Simulation summary

formula & space group & method & remark & result \\
\hline
CdPb3S3Se & R3m & r2SCAN+rVV10+SOC & - & hole effective mass (harmonic mean over directions) 0.226 m_0 \\
AuCa$_2$O$_2$Cl & #166 & DFT (r2SCAN) & doubtful & hole effective mass (harmonic mean over directions) 7.508 m_0 \\
ordered CaSe$_{0.25}$S$_{0.5}$Te$_{0.25}$ & #47 & DFT-PBEsol & - & hole effective mass (harmonic mean over directions) 0.372 m_0; Voigt–Reuss–Hill shear modulus 34.38 GPa; Young's modulus (Voigt–Reuss–Hill average) 84.47 GPa; ν$_{VRH}$ 0.229; longitudinal acoustic velocity (polycrystalline average) 5.266 km/s \\
GaYN$_2$ & #160 & DFT (LDA) & - & hole effective mass (harmonic mean over directions) 1.779 m_0 \\
BiLaRb$_2$S$_4$ & #10 & DFT (LDA) & - & hole effective mass (harmonic mean over directions) 0.676 m_0 \\
BiLaO$_2$Te & #107 & DFT-PBEsol & - & hole effective mass (harmonic mean over directions) 0.540 m_0; Voigt–Reuss–Hill shear modulus 33.57 GPa; Young's modulus (Voigt–Reuss–Hill average) 87.43 GPa; stiffness matrix element C11 152.0 GPa; stiffness matrix element C12 51.88 GPa \\
Bi$_3$Pd$_2$Fe$_2$Zr$_4$Sb & #5 & r2SCAN+rVV10 & - & hole effective mass (harmonic mean over directions) 1.239 m_0 \\
ordered K$_{1.5}$Li$_{0.5}$O & #224 & rMGGAC & - & hole effective mass (harmonic mean over directions) 4.354 m_0 \\
ordered In$_{0.75}$Ga$_{0.25}$Se$_{0.5}$S$_{0.5}$ & #8 & DFT (LDA) & - & hole effective mass (harmonic mean over directions) 0.311 m_0; Voigt–Reuss–Hill shear modulus 20.32 GPa; Young's modulus (Voigt–Reuss–Hill average) 51.43 GPa; ν$_{VRH}$ 0.265 \\
ZnPb$_2$O$_2$Br$_2$ & #12 & LDA+U & - & hole effective mass (harmonic mean over directions) 0.896 m_0 \\
Sb2SeSTe & Cc & DFT-PBEsol & - & hole effective mass (harmonic mean over directions) 0.487 m_0; Voigt–Reuss–Hill shear modulus 10.38 GPa; Young's modulus (Voigt–Reuss–Hill average) 25.53 GPa; ν$_{VRH}$ 0.230; longitudinal acoustic velocity (polycrystalline average) 2.311 km/s \\
HgCdMgSe$_3$ & #8 & DFT-PBEsol & - & hole effective mass (harmonic mean over directions) 0.189 m_0; Voigt–Reuss–Hill shear modulus 14.72 GPa; Young's modulus (Voigt–Reuss–Hill average) 40.23 GPa; ν$_{VRH}$ 0.366; longitudinal acoustic velocity (polycrystalline average) 3.489 km/s \\